DFT results

r2SCAN+rVV10 predicts that Br1 Cd3 I2 P1 in Pm, no. 6 (+1.5% uniaxial strain parallel to [010]) has a calculated smallest direct gap of 1.742 eV.
DFT-r2SCAN gives Ge2 O6 Sn1 in Ima2, no. 46 (lattice fixed to that of SnSi2O6) (remark: without LO-TO splitting) a highest zone-center phonon of 1057 cm⁻¹.